DFT results

one S atom filling a monovacancy 2.1 Å beneath the Cu(111) surface
functional: r2SCAN+rVV10 on rescaled rev-vdW-DF2 geometries
remark: the same calculation in rev-vdW-DF2 missed its lab check on pure metals
substitution energy (S taken from gaseous H2S minus H2, Cu returned to solid Cu): 0.66 eV
segregation energy (from the like site 4.1 Å deep, negative if this site is favored): -0.06 eV

third transition state in the aqueous cleavage of the Si-O bond of SiF2-O in the ring SiF2O(SiH2O)4 (a cluster model of SiO2) by acid hydrolysis with H3O⁺, 3 further explicit waters, etchant at 1 mol/L, associative path; at this point: H transfer
functional: ωB97M-V/SMD//B3LYP-D4
Si-O Wiberg bond order (bond to the leaving group): 0.39
intrinsic atomic orbital charge on the central Si: 1.99 e
intrinsic atomic orbital charge on the leaving O: -0.85 e

AlF* + * → Al* + F* on Rh(211), with * a surface site
functional: rev-vdW-DF2
Al-F distance in the transition state (breaking bond): 2.66 Å
magnitude of the transition state's imaginary frequency (rigid slab): 178 cm-1
net Bader charge on the adsorbate in the transition state: 0.81 e
zero-point correction to the forward barrier: -0.02 eV

H3PO4-assisted hydrolysis of the Si–O bond in the SiO2 cluster model Si(OH)3-OSi(OH)3 in aqueous solution, 3 further explicit waters, etchant at 1 mol/L, associative path
functional: ωB97M-V/SMD//B3LYP-D4
remark: this method missed its lab check
Gibbs energy of the reactant complex relative to the separated reactants (25 °C): 0.3 kJ/mol
Gibbs energy of the first transition state relative to the separated reactants (Si-O forms, 25 °C): 60.3 kJ/mol
Gibbs energy of the first intermediate relative to the separated reactants (adduct, 25 °C): 58.2 kJ/mol
Gibbs energy of the third transition state relative to the separated reactants (Si-O breaks and 2 H transfers, 25 °C): 90.8 kJ/mol
Gibbs energy of the product complex relative to the separated reactants (25 °C): 18.1 kJ/mol

the gas-phase dissociative electron attachment e⁻ + ZnMe(SiH3) → Zn(SiH3) + CH3⁻
functional: r2SCAN-D4//ωB97X-D3(BJ)
remark: not checked against measurements
thermochemical threshold energy at 0 K: 2.95 eV

the reaction CH2C(O)CHC(CH2)O* + O* → CH2C(O)CHC(CH)O* + OH* on Ru(0001)
functional: rev-vdW-DF2
C-H distance in the transition state (breaking bond): 1.56 Å
H-O distance in the transition state (forming bond): 1.12 Å
magnitude of the transition state's imaginary frequency (rigid slab): 853 cm-1
net Bader charge on the adsorbate in the transition state: -1.74 e
zero-point correction to the forward barrier: -0.18 eV

monoclinic ZrO2 (P21/c), C_O–Si_Zr complex, charge +2, on the O site with 3 Zr at 2.05 to 2.16 Å
functional: r2SCAN
Bader charge of O (one atom 2.8 Å from the defect's centre): -1.46 e
Bader charge of O (mean over 2 atoms 3.1 Å from the defect's centre): -1.31 e
Bader charge of Zr (one atom 3.4 Å from the defect's centre): 2.63 e
Bader charge of O (mean over 2 atoms 3.4 Å from the defect's centre): -1.33 e
Bader charge of O (one atom 3.5 Å from the defect's centre): -1.38 e
Bader charge of O (one atom 4.3 Å from the defect's centre): -1.30 e

single Cr atom on freestanding monolayer 1H-WS2 with one W and its six coordinating S atoms removed
functional: HSE06+rVV10 on r2SCAN+rVV10 geometries
remark: the same calculation in r2SCAN+rVV10 missed its lab check; the empty opening is metastable
binding energy (at its deepest site, against the free atom, positive if bound): 5.26 eV
energy relative to an adatom on the pristine sheet (at its deepest site): -4.43 eV

gaseous TiCpH2⁻, triplet, anion of: (cyclopentadienyl)dihydridotitanium
functional: ωB97M-V//ωB97X-D3(BJ)
remark: the singlet is spin-contaminated, so the true gap is probably about twice this
electronic energy of the singlet relative to the triplet: 0.32 eV

Al atom dissolved interstitially in amorphous TeO2, charge +1, Fermi level at mid-gap, mean over cells' lowest sites
functional: r2SCAN+rVV10 on r2SCAN geometries
remark: not checked against measurements; a learned potential made the glass
solution energy (against bulk Al): -5.05 eV
solution energy (against a free Al atom): -8.79 eV

Os–H bond scission on electron attachment to gas-phase OsH giving Os⁻ and neutral H
functional: B2GP-PLYP-D3(BJ)//ωB97X-D3(BJ)
remark: not checked against measurements
thermochemical threshold energy at 0 K: 1.62 eV

amorphous In2O3, In atom (with a share of the trapped electrons; neighbours O at 2.09, 2.14, 2.14 and 2.47 Å; nearest metal In at 3.04 Å; 4.18 Å from the defect) at interstitial H (charge -1; as a hydroxyl; nearest metals In at 2.3 Å, In at 2.6 Å, In at 2.7 Å, In at 2.8 Å and In at 3.0 Å)
functional: r2SCAN
remark: such values missed their lab check, which had only other elements; a learned potential made the glass; it may ionize in a larger cell; metals trap two of the electrons, and in HSE06 such forms are almost never as stable as charge +1; includes a lasting rearrangement of the glass; the sign means little, as η is near 1
quadrupole coupling C_Q of ¹¹⁵In: -204 MHz
field-gradient asymmetry η: 0.99

amorphous InGaZnO4 with 6.9 OH per nm², HfCl4 adsorbed on a full inhibitor layer of aniline (bound by aniline + OH* → C6H6N* + H2O; 4.3 per nm²), less one molecule per cell,, 1.16 nm² cell
functional: optB88-vdW//r2SCAN+rVV10
remark: not checked against measurements; includes a rearrangement of the surface; one patch of a glass that a learned potential made; the slab has a lower form
molecular adsorption energy (negative if bound): -1.32 eV

Ti(CH2)(CH3)* dissociation to Ti(CH3)* + CH2* on Si-terminated TiSi2 (C54) (111)
functional: optB88-vdW//rev-vdW-DF2
remark: the same calculation in rev-vdW-DF2 missed its lab check
activation barrier from the adsorbed reactant: 0.56 eV

adsorbed Si2H6 on a NiSi(111) surface terminated by nickel and silicon and already carrying 1.9 acetylacetonate ligands per square nanometer, 1.54 nm² cell, acac: acetylacetonate
functional: RPBE//rev-vdW-DF2
remark: the same calculation in rev-vdW-DF2 missed its lab check on clean surfaces
adsorption energy (negative if bound): 0.27 eV

rocksalt MgO, Sc_Mg center, charge +1, no free-carrier scattering
functional: r2SCAN + T-matrix and Boltzmann transport
remark: this method missed its lab check on dopants that give free carriers; the defect's scattering is probably a little low
threshold defect concentration (lowering the lattice thermal conductivity at 300 K by 10%): 1e+20 cm⁻³

OsAl (Pm-3m), Al_i center, Al-Al dumbbell on Al's site, oriented about ⟨110⟩
functional: RPBE + dilute-defect thermodynamics
remark: not checked against measurements; uses lower magnetic states in which it wasn't relaxed
effective (Arrhenius) formation energy at 300 °C (stoichiometric crystal): 5.52 eV
effective (Arrhenius) formation energy at 300 °C (0.2 at.% excess Al): 5.00 eV
effective (Arrhenius) formation energy at 300 °C (0.2 at.% excess Os): 6.03 eV

amorphous Al2O3 with 7.2 OH/nm², reaction O-H* + HfCp2Cl2 → O-Hf(C5H5)2Cl* + HCl (HfCp2Cl2 = dichlorobis(cyclopentadienyl)hafnium), 1.11 nm² cell, gas at 10 Pa
functional: transition-state theory on HSE06-D3(BJ)//r2SCAN+rVV10
remark: r2SCAN+rVV10 missed its lab check on sticking probabilities; no saddle was found; one patch of a glass that a learned potential made; the slab has a lower form; with estimated vibrations
log10 of the net rate per site in s⁻¹, ignoring competing reactions (150 °C): 4.1
log10 of the net rate per site in s⁻¹, ignoring competing reactions (250 °C): 4.1
log10 of the net rate per site in s⁻¹, ignoring competing reactions (350 °C): 4.0
log10 of the net rate per site in s⁻¹, ignoring competing reactions (450 °C): 4.0

amorphous In-Ga-Zn oxide (In:Ga:Zn = 2:1:1), In atom (bonded to 6 O; 3.46 Å from the defect) at interstitial H (charge -1; as a hydroxyl; nearest metals Zn at 2.4 Å, Ga at 2.9 Å, In at 2.9 Å, In at 2.9 Å and In at 3.0 Å)
functional: r2SCAN
remark: such values missed their lab check, which had only other elements; a learned potential made the glass; it may ionize in a larger cell; metals trap two of the electrons, and in HSE06 such forms are almost never as stable as charge +1
quadrupole coupling C_Q of ¹¹⁵In: 110 MHz
field-gradient asymmetry η: 0.30

adsorbed Al(C2H5)3Cl + adsorbed Cu → adsorbed Al(C2H5)2Cl + adsorbed Cu(C2H5) on Al-terminated θ-CuAl2(001)
functional: RPBE//rev-vdW-DF2
remark: the surface itself rearranges; the path may rise further; only an estimate, as no saddle converged
activation barrier from the separately adsorbed reactants: 0.41 eV

gaseous CFBr2I⁺, doublet, cation of: dibromofluoroiodomethane
functional: ωB97X-D3(BJ)
C-F distance: 1.313 Å
shortest C-Br distance (center to ligand): 1.872 Å
longest C-Br distance (center to ligand): 1.942 Å
C-I distance: 2.158 Å
Br-C-Br angle: 115 degrees
smallest Br-C-F angle: 111 degrees

4H-SiC, O_C–O_i complex, in its lowest form at each charge
functional: r2SCAN
remark: not checked against measurements
relaxation volume (charge +2, Fermi level at the valence band top): 9.0 Å³
relaxation volume (charge +2, Fermi level at the conduction band bottom): 9.7 Å³
slope of the formation energy with tensile biaxial strain in the (001) plane (charge +2, Fermi level at the valence band top): -496 meV/%
slope of the formation energy with tensile strain under uniaxial stress along [100] (charge +2, Fermi level at the valence band top, minimum over orientations): -297 meV/%
slope of the formation energy with tensile strain under uniaxial stress along [100] (charge +2, Fermi level at the valence band top, maximum over orientations): -1 meV/%

SiH3(NiPr2) adsorbed on the β-Si3N4(0001) surface bearing 6.0 F and 6.0 NH groups per nm², coverage 0.67 per nm², intact
functional: r2SCAN+rVV10
remark: not checked against measurements
adsorption energy (negative if bound): -0.57 eV

ordered Hf0.5Zr0.5O2 (Pc), H_i center, polar orthorhombic phase, Hf and Zr in alternate (001) planes, charge 0, spin 1/2, about C1 symmetry, nucleus: Zr with 7 O at 2.05 to 2.25 Å, 3.53 Å from the atom with the most spin
functional: r2SCAN on HSE06 geometries
remark: hardly checked against measurements for such a metal; this charge is never the stable one; the orbital term is left out, and may be large; the isotropic part lacks core polarization; in a test radical the isotropic part was over 25% off the all-electron value
axial ⁹¹Zr hyperfine coupling b (A∥ = a + 2b): 1.07 MHz

SiCl3(a) → SiCl2(a) + Cl(a) on the Si-terminated (110) face of Mo3Si
functional: RPBE//rev-vdW-DF2
remark: not checked against measurements
reaction energy (each species adsorbed separately): 0.15 eV

palladium–tin neutral-atom pair in isolation, lowest electronic state found, spin-unrestricted
functional: scalar-relativistic ωB97M-V
remark: unlike r2SCAN's
net number of unpaired spins (0.45 Å apart): 0.00
net number of unpaired spins (0.6 Å apart): 2

GaN (wurtzite), Li content 4.17% and Ti content 8.33% of cation sites, stress-free, one quasi-random Ga42Ti4Li2N48 cell, single domain
functional: PBEsol
remark: not checked against measurements
piezoelectric constant e33: 0.81 C/m²
piezoelectric constant e31: -0.39 C/m²
piezoelectric constant e15: -0.25 C/m²
piezoelectric constant e31,f of a clamped film: -0.63 C/m²

WSi2 (I4/mmm), sulfur on the silicon sublattice at the (110) stacking fault, with a shift of 1/4[1-11]
functional: r2SCAN
remark: not checked against measurements
segregation energy (on the site nearest the fault plane, negative if bound): 0.390 eV
segregation energy (on the lowest site near the fault, negative if bound): 0.020 eV

Si(110) with each topmost Si atom capped by a single H, band of the antisymmetric C-H stretch of CH3 bonded to Si (6 modes per cell) at the reacting site after the step Si-H* + SiMe3(NMe2) → Si-SiMe3* + HNMe2, 1.3 nm² cell
functional: PBEsol
remark: not checked against measurements; the product may have lower forms
infrared intensity (per cell, field normal to the surface): 9.3 km/mol

aqueous [NbO(HPO4)(OH)2(H2O)]⁻ ion, octahedral, singlet, ligand bound by 2 phosphoryl O, protonated at phosphoryl O; ligand, in any protonation state: phosphate
functional: B3LYP-D4/C-PCM with 12 explicit outer waters
mean bond length from Nb to the ligand's phosphoryl O: 2.145 Å
mean bond length from Nb to oxo: 1.739 Å
mean bond length from Nb to hydroxide: 1.950 Å
mean bond length from Nb to water: 2.494 Å
number of hydrogen bonds donated to the outer waters: 5
number of hydrogen bonds accepted from the outer waters: 6

gaseous AlCl2(OH), name: dichloro(hydroxo)aluminium
functional: ωB97M-V//ωB97X-D3(BJ)
change in the cation's energy on relaxing from the neutral's geometry: -0.67 eV

In-Ga-Zn oxide (amorphous, 3:1:2 metal atomic ratio), O atom (bonded to 3 In and 1 Zn; 2.88 Å from the defect) at an O vacancy holding two H (charge 0; as two H on metals; the missing O was bonded to 4 In; nearest metals In at 1.9 Å, In at 2.2 Å, In at 2.4 Å, In at 2.4 Å and Ga at 3.4 Å)
functional: LAK on r2SCAN geometries
remark: such values missed their lab check; a learned potential made the glass
quadrupole coupling C_Q of ¹⁷O: -1.56 MHz